Calculated properties

harmonic transition-state theory on RPBE//rev-vdW-DF2 run on surface reaction CO2(a) → CO(a) + O(a) on Ru(10-15) at a pre-existing CO coverage of 8.9 nm⁻², 1.35 nm² cell (remark: the layer rearranges into a higher form than its reference, and a lower one may exist; the search may have missed a lower arrangement of the layer) finished: lg(k_rev/s⁻¹) at 300 °C, site-normalised, unit coverages = 4.8